Formula  Space group  System  Theory  Remark  Result  experiment
Al5P3As2  I-4m2  neutral As vacancy, 50-atom cell  HSE  -  calculated E_LUMO − E_HOMO 0.803 eV; total spin moment per cell 1 Bohr magnetons; maximum local spin moment 0.046 Bohr magnetons  -
Ni2CoMn  Pmmm  -  PET-OMat-S (machine-learned potential)  -  formation energy -0.02 eV per atom  -
baddeleyite-type TiO2  P21/c  (100) surface, 4.7 Å film  rev-vdW-DF2  doubtful: it includes the strain energy of another functional's geometry  specific surface energy 1.25 J/m2  TiO2 (rutile, P42/mnm): mean surface energy = 2.2 J/m² (anhydrous surface)
rutile vanadium dioxide(001) slab  P42/mnm  film thickness 7.0 Å  AM05  -  E_vac − EF 4.55 eV  VO2 (P21/c): work function = 4.81 eV
ordered Hg0.5Zn0.5S(11-20) slab  P3m1  film thickness 8.0 Å  Stillinger-Weber (force field)  -  specific surface energy 0.87 J/m2  -
MoTiCN  P3m1  W_{Mo} defect, 1 out of 9  PET-OMat-S (machine-learned potential)  -  substitution energy E_sub 0.15 eV  -
Heusler SnCo2V  -  -  AM05  -  maximum local spin moment 1.034 Bohr magnetons  -
pyrite-type SnO2  Pa-3  -  PBE+D3  -  formation energy -1.45 eV per atom  SnO2 (rutile, P42/mnm): formation enthalpy = -138.8 kcal/mol
CdIn2S4 (cadmium indium sulfide)  I-4  -  rSCAN  doubtful: it includes the strain energy of another functional's geometry  formation energy -0.77 eV per atom  -
Mg3ZnF8  Immm  -  GGA-PBEsol  -  CBM effective mass 0.52 m_0  -
ordered Hf0.5Ti0.5VO4  Immm  -  GGA-PBEsol  -  net magnetic moment μ 0.17 μB/atom  -
AuNaTe  P63/mmc  -  r²SCAN+rVV10  -  calculated E_LUMO − E_HOMO 0.000 eV  -
LiRuGa4  P4/mmm  -  GGA-PBE  -  length of lattice vector a 4.412 Å; unit-cell edge length c 5.391 Å  -
LaB12 (lanthanum dodecaboride)  Fm-3m  N_{B} defect, with 2.08% nitrogen  GGA-PBE  -  density of electronic states g(E) within roughly 0.4 eV on either side of the Fermi level 0.102 states/eV per atom  -
AlGaO3(010) slab  Cc  film thickness 8.4 Å  HSE06@PBE  -  electron affinity χ 3.55 eV  -
WAs2 (tungsten diarsenide)  C2/m  (100) face, film thickness 16.0 Å  GGA-PBEsol  -  E_vac − EF 4.66 eV  -